An O atom (bonded to 2 In and 1 Zn; 3.75 Å from the defect) at interstitial H (charge -1; as a hydroxyl; nearest metals In at 2.5 Å, Ga at 2.5 Å, Ga at 2.6 Å, Zn at 2.6 Å and In at 3.1 Å) in amorphous InGaZnO4 with a low mass density of 5.53 g cm⁻³ was studied in DFT-r2SCAN (remark: not checked against measurements; a learned potential made the glass; metals trap two of the electrons, and in HSE06 such forms are almost never as stable as charge +1; includes a lasting rearrangement of the glass; without the cell's charged background, about 0.2 eV higher per unit of positive charge; with the core hole its sign may differ), where its initial-state O 1s binding-energy shift (relative to its element's mean in the defect-free film) equals -0.47 eV and its initial-state O 1s binding-energy shift (relative to the same atom without the defect) equals 0.01 eV. Within DFT-r2SCAN, an O atom (bonded to 2 In, 1 Ga and 1 Zn; 2.52 Å from the defect) at an O vacancy holding one H (charge -1; as H on metal; the missing O was bonded to 2 In, 1 Ga and 1 Zn; nearest metals Zn at 1.8 Å, In at 1.8 Å, Zn at 2.5 Å, In at 2.7 Å and In at 3.5 Å) in amorphous In-Ga-Zn oxide (In:Ga:Zn = 4:1:1) (remark: not checked against measurements; a learned potential made the glass; it may ionize in a larger cell; metals trap two of the electrons, and in HSE06 such forms are almost never as stable as charge +1; without the cell's charged background, about 0.2 eV higher per unit of positive charge; with the core hole its sign may differ) is found to have an initial-state O 1s binding-energy shift (relative to its element's mean in the defect-free film) of 0.62 eV and an initial-state O 1s binding-energy shift (relative to the same atom without the defect) of 0.10 eV. Within DFT-r2SCAN, an O atom (bonded to 1 Ga and 2 Zn; 2.81 Å from the defect) at interstitial H (charge -1; as H on metal; nearest metals Zn at 1.7 Å, Zn at 1.7 Å, Zn at 2.6 Å, Ga at 2.6 Å and Zn at 3.4 Å) in amorphous Ga-Zn oxide (Ga:Zn = 1:2) (remark: not checked against measurements; a learned potential made the glass; usually not the lowest form at this charge; without the cell's charged background, about 0.2 eV higher per unit of positive charge; with the core hole its sign may differ) is found to have an initial-state O 1s binding-energy shift (relative to its element's mean in the defect-free film) of -0.24 eV and an initial-state O 1s binding-energy shift (relative to the same atom without the defect) of -0.19 eV. Within DFT-r2SCAN, an O atom (bonded to 2 In and 2 Zn; 3.32 Å from the defect) at interstitial H (charge -1; as a hydroxyl; nearest metals Zn at 2.4 Å, Zn at 2.4 Å, Zn at 2.5 Å, In at 2.7 Å and In at 3.0 Å) in indium zinc oxide (amorphous, 1 In per 1 Zn) (remark: not checked against measurements; a learned potential made the glass; it may ionize in a larger cell; metals trap two of the electrons, and in HSE06 such forms are almost never as stable as charge +1; without the cell's charged background, about 0.2 eV higher per unit of positive charge; with the core hole its sign may differ) is found to have an initial-state O 1s binding-energy shift (relative to its element's mean in the defect-free film) of -0.27 eV and an initial-state O 1s binding-energy shift (relative to the same atom without the defect) of -0.50 eV.